Computed values

1. Cu2HgSbS4 (I-42m, #121): DFT (PBEsol) reflectance at 589 nm 36.16 %, n(589 nm) 3.316, Im(ñ) at 589 nm 1.466, n(193 nm) 1.919, Im(ñ) at 193 nm 1.979
2. AuPdVTa5 (Pm, #6), 2 + 2 superlattice: PET-OMat-S (machine-learned potential) bulk modulus K 185 GPa
3. Te2Se, sheet: r²SCAN+rVV10 (remark: doubtful: it includes the strain energy of another functional's geometry) formation enthalpy 0.1 eV per atom
4. Y2La2GePTe2 (Cmmm, #65), 1 + 1 superlattice: optB88-vdW theoretical VBM–CBM gap 0.0 eV
5. SnGeO4 (I-4m2, #119): RPA@r²SCAN formation enthalpy -1.8 eV per atom
6. NbSeTe, sheet: rev-vdW-DF2 DOS within ~0.2 eV of E_F 1.055 states/eV per atom
7. monoclinic BiBaO3 (C2/m, #12): SCAN (remark: doubtful: it includes the strain energy of another functional's geometry) formation enthalpy -2.0 eV per atom
8. Pd3Hf (Pm-3m, #221): DFT (PBEsol) DOS within ~0.4 eV of E_F 0.475 states/eV per atom
9. GaAuHf (F-43m, #216): DFT-LDA average electron effective mass 0.38 m_e
10. SrH2S2, two-dimensional crystal, two layers, parallel, H over Sr: HSE06+D3 theoretical VBM–CBM gap 4.9 eV
11. Pt2B (Pnnm, #58): r2SCAN meta-GGA average volume per atom 13 Å³ per atom
12. Al4N2PAs (Amm2, #38): MS1 average volume per atom 15 Å³ per atom